Calculated properties

RPBE//rev-vdW-DF2 gives the reaction H2O* → OH* + H* on Rh(111) precovered with 1.3 hfac per nm² (1.57 nm² cell, hfac: hexafluoroacetylacetonate) (remark: the clean surface's cell may differ in width) an energy of the transition state less that on the clean surface, both relative to the gas of 0.00 eV. PBEsol on HSE06 geometries gives a zinc dopant on a magnesium site in MgO (charge +1, spin 1/2, about D2h symmetry, nucleus: O with 1 Zn at 2.02 Å and 5 Mg at 2.13 to 2.23 Å, with the most spin, mean of 2 alike) (remark: not a gapped ground state in this method) an isotropic ¹⁷O hyperfine coupling a of -15.5 MHz, an axial ¹⁷O hyperfine coupling b (A∥ = a + 2b) of -25.6 MHz, a quadrupole coupling eQVzz/h of ¹⁷O of -4.89 MHz and a net spin on the atom (in its Voronoi cell) of 0.166 electrons. r2SCAN+rVV10//rev-vdW-DF2 gives the reaction Al(N(CH3)2)Br2* → AlBr2* + N(CH3)2* on Al-terminated D023-ZrAl3(110) (remark: the same calculation in rev-vdW-DF2 missed its lab check) an activation barrier from the adsorbed reactant of 0.88 eV and an energy of the transition state relative to the gas-phase reactant of -2.02 eV. RPBE//rev-vdW-DF2 predicts that SiH2I2 on Si-terminated TaSi2(10-12) with 11.8 preadsorbed Si atoms per nm² (A = 1.53 nm²) (remark: the same calculation in rev-vdW-DF2 missed its lab check on clean surfaces; an adsorbed state may be short-lived; it may split as it lands; it binds differently on the clean surface) has a change in adsorption energy from the clean surface (positive if weaker) of 0.24 eV. HSE06 on r2SCAN geometries predicts that the O atom (of those within 4 Å) whose 1s level changes most at an O vacancy holding one H (charge -1; with two electrons trapped on metals) in low-density a-InGaZnO4 model with ρ = 5.24 g·cm⁻³ (remark: such values missed their lab check; a learned potential made the glass; some sites may ionize in a larger cell; some sites include a lasting rearrangement of the glass; most sites are probably less stable than at charge +1) has a size of the quadrupole coupling C_Q of ¹⁷O (mean over 30 sites) of 3.98 MHz, a size of the quadrupole coupling C_Q of ¹⁷O (lowest of 30 sites) of 1.60 MHz, a size of the quadrupole coupling C_Q of ¹⁷O (highest of 30 sites) of 6.31 MHz, a scatter (1σ) of the size of the quadrupole coupling C_Q of ¹⁷O (over 30 sites) of 1.33 MHz and a size of the quadrupole coupling C_Q of ¹⁷O (mean over the 3 sites where it's bonded to 1 Ga and 2 Zn) of 4.92 MHz. r2SCAN predicts that an O atom (bonded to 2 Ga and 1 Zn; 3.16 Å from the defect) at interstitial H (charge +1; as a hydroxyl; nearest metals Ga at 2.4 Å, Ga at 2.4 Å, Ga at 2.5 Å, Ga at 2.9 Å and Zn at 3.1 Å) in amorphous gallium-zinc oxide (5:1 Ga:Zn) (remark: not checked against measurements; a learned potential made the glass; without the cell's charged background, about 0.2 eV higher per unit of positive charge; with the core hole its sign may differ) has an initial-state O 1s binding-energy shift (relative to its element's mean in the defect-free film) of 0.16 eV and an initial-state O 1s binding-energy shift (relative to the same atom without the defect) of 0.19 eV. harmonic transition-state theory on r2SCAN+rVV10//rev-vdW-DF2 gives the reaction CO2* → CO* + O* on Ir(100) (remark: the same calculation in rev-vdW-DF2 missed its lab check on barriers) a log10 of the forward rate constant in s⁻¹ (200 °C) of 11.8, a log10 of the forward rate constant in s⁻¹ (300 °C) of 12.2, a log10 of the forward rate constant in s⁻¹ (400 °C) of 12.4, a log10 of the backward rate constant in s⁻¹ (300 °C, per site at unit coverages) of 3.3 and a log10 of the reaction probability per collision from the gas (300 °C) of -0.1. r2SCAN molecular dynamics predicts that a recoiling Al atom in AlAs (F-43m) (bonded to 4 As, 144-atom cell at 0 K, kicked along [-1 -0.72 0.65], 11° from pointing at a bonded neighbour, on a line that passes 0.5 Å from the As atom 2.4 Å ahead, one trajectory after a recoil of 22.6 eV) has a distance of the struck atom from its site (at 405.6 fs) of 0.72 Å, a distance of the struck atom from its site (at 611.2 fs) of 0.62 Å and a distance of the struck atom from its site (at 913.08 fs) of 0.81 Å. r2SCAN predicts that Ge3N4 (P63/m) (β-Si3N4-type structure, in tension along [10-10], other stresses relaxed) has a stiffness of the softest long-wavelength acoustic wave (at 20% tensile strain) of 29.5 GPa. LAK on r2SCAN geometries predicts that an O atom (bonded to 3 In and 1 Zn; 3.34 Å from the defect) at an O vacancy (charge +2; the missing O was bonded to 4 In; nearest metals In at 1.8 Å, In at 2.4 Å, In at 2.9 Å, In at 3.0 Å and Zn at 3.2 Å) in amorphous indium-zinc oxide (5:1 In:Zn) (remark: such values missed their lab check; a learned potential made the glass) has a quadrupole coupling C_Q of ¹⁷O of 2.77 MHz. r2SCAN predicts that a scandium dopant on an aluminum site next to an yttrium dopant on an aluminum site in AlN (energetically preferred configuration in each charge state) (remark: not checked against measurements) has a lowest principal value of the elastic dipole (positive if it expands the crystal) (charge 0) of 18.0 eV, a middle principal value of the elastic dipole (positive if it expands the crystal) (charge 0) of 29.5 eV and a highest principal value of the elastic dipole (positive if it expands the crystal) (charge 0) of 30.2 eV. PBEsol gives a kink in the step along [1-10] on the (110) surface of Cu (Fm-3m) (unreconstructed, from the vicinal (10 11 -2) surface with kinks 10.1 Å apart and terraces 9.4 Å wide, for the Cu atom with 10 neighbours within 3.03 Å) an outward displacement from the bulk site (normal to the vicinal surface) of 0.02 Å, a mean change in its bond lengths from the bulk of -0.4 % and a centre of its occupied d states (relative to the Fermi level) of -2.69 eV. HSE06 on r2SCAN geometries gives an O atom (bonded to 3 Ga; 3.33 Å from the defect) at interstitial H (charge +1; as a hydroxyl; nearest metals Ga at 2.4 Å, Ga at 2.7 Å, Ga at 3.1 Å, Ga at 3.3 Å and Ga at 3.3 Å) in amorphous Ga2O3 (remark: such values missed their lab check; a learned potential made the glass) a quadrupole coupling C_Q of ¹⁷O of 4.86 MHz. PBEsol gives the band of the bend of CH bonded to two C and Ru (mixed with the skeletal bend at CH bonded to two C and Ru; the 4th highest in wavenumber of 5 such; 11 modes per cell) at the reacting site after the step RuCp2 → C10H9Ru* + H* (RuCp2 dissociates at a C-H bond of a ring) on Ru(0001), with a quarter layer of O in hcp hollows (2×2) (1.0 nm² cell) (remark: such values missed their lab check in r2SCAN+rVV10; the product may have lower forms) a harmonic wavenumber (intensity-weighted mean) of 804 cm-1. r2SCAN+rVV10//rev-vdW-DF2 predicts that SiBr3I adsorbed on Si/Ti-terminated C54-TiSi2(131) (axes a < b < c) (remark: the same calculation in rev-vdW-DF2 missed its lab check; an adsorbate has partly split; some starts fell apart, so it may be short-lived) has an adsorption energy (negative if bound) of -2.40 eV and a formation energy (against HBr(g), SiH4(g), HI(g) and H2(g)) of -5.42 eV. binary-encounter-Bethe (BEB) theory on G0W0 levels//ωB97X-D3(BJ) gives gaseous AlMe2(NC4H8) (name: dimethyl(pyrrolidino)aluminium) (remark: this method missed its lab check) a peak total electron-impact ionization cross section of 23.4 Å². r2SCAN-D4//ωB97X-D3(BJ) predicts that the reactant complex of the gas-phase ligand exchange Ti(N(CH3)2)4 + SiH2Cl2 → TiH(N(CH3)2)3 + SiHCl2N(CH3)2 (singlet) (remark: not checked against measurements) has an enthalpy at 298 K relative to the separated reactants of -57.1 kJ/mol. r2SCAN with semicore states gives an In atom (bonded to 6 O at 2.09 to 2.47 Å) in amorphous phase of In-Ga-Zn-O with 2:1:3 cation stoichiometry (quenched structure 6, no defects) (remark: such values missed their lab check, which had only other elements; a learned potential made the glass; the sign means little, as η is near 1) a quadrupole coupling C_Q of ¹¹⁵In of 136 MHz. HSE06 on r2SCAN geometries gives an O atom (bonded to 4 Zn; 3.87 Å from the defect) at an O vacancy (charge 0; the missing O was bonded to 1 Ga and 3 Zn; nearest metals Zn at 1.5 Å, Ga at 1.7 Å, Zn at 2.2 Å, Zn at 2.2 Å and Zn at 3.3 Å) in amorphous gallium-zinc oxide (1:2 Ga:Zn) (remark: such values missed their lab check; a learned potential made the glass) a quadrupole coupling C_Q of ¹⁷O of 3.75 MHz. HSE06 gives a lutetium dopant on a hafnium site next to a titanium dopant on a hafnium site in monoclinic HfO2 (charge 0, spin 1/2, about C1 symmetry, nucleus: Hf with 7 O at 2.04 to 2.27 Å, 2.27 Å from the atom with the most spin) (remark: hardly checked against measurements for such a metal; the isotropic part lacks core polarization) a principal ¹⁷⁷Hf hyperfine value (smallest in size) of -11.9 MHz, a principal ¹⁷⁷Hf hyperfine value (middle in size) of -12.6 MHz and a principal ¹⁷⁷Hf hyperfine value (largest in size) of -14.1 MHz. HSE06 predicts that a tantalum dopant on a hafnium site next to a native oxygen interstitial in HfZrO4 (Pc) (polar orthorhombic phase, Hf and Zr in alternate (001) planes, charge -2, spin 1/2, about C1 symmetry, nucleus: O with 2 Zr at 2.07 to 2.17 Å, 1 Hf at 2.08 Å and 1 Ta at 2.65 Å, 2.65 Å from the atom with the most spin) has a principal ¹⁷O hyperfine value (smallest in size) of -3.44 MHz, a principal ¹⁷O hyperfine value (middle in size) of -3.52 MHz, a principal ¹⁷O hyperfine value (largest in size) of -4.98 MHz and a core-polarization part of the isotropic ¹⁷O hyperfine coupling of -0.07 MHz. harmonic transition-state theory on r2SCAN+rVV10//rev-vdW-DF2 predicts that C2H6(ads) → C2H5(ads) + H(ads) on Si-terminated Mo5Si3(110) (remark: the same calculation in rev-vdW-DF2 missed its lab check on barriers; the barrier may be too low, as DFT didn't follow the whole path) has a log10 of the forward rate constant in s⁻¹ (200 °C) of 0.8, a log10 of the forward rate constant in s⁻¹ (300 °C) of 2.5, a log10 of the forward rate constant in s⁻¹ (400 °C) of 3.7, a log10 of the backward rate constant in s⁻¹ (300 °C, per site at unit coverages) of 1.0 and a log10 of the reaction probability per collision from the gas (300 °C) of -9.1. PBEsol predicts that the band of the O-H stretch of hydrogen-bonded OH bonded to Si (one mode per cell) at the reacting site before the step Zr-O-H* + Hf(NMe2)4 → Zr-O-Hf(NMe2)3* + HNMe2 (earlier: ZrCl4 binds at O-H and loses Cl as HCl, then H2O replaces the grafted group's Cl with OH, releasing HCl (three times)) on α-cristobalite SiO2(101) with 4.9 single silanols per nm² (1.6 nm² cell) has a mean length of the stretching bonds of 1.002 Å. r2SCAN gives an In atom (bonded to 4 O; to 5 O without the defect; 3.35 Å from the defect) at interstitial H (charge +1; as a hydroxyl; nearest metals In at 2.6 Å, In at 2.6 Å, Zn at 2.7 Å, In at 2.8 Å and In at 3.3 Å) in amorphous phase of In-Ga-Zn-O with 10:1:1 cation stoichiometry (remark: such values missed their lab check, which had only other elements; a learned potential made the glass) a quadrupole coupling C_Q of ¹¹⁵In of 242 MHz and a field-gradient asymmetry η of 0.88.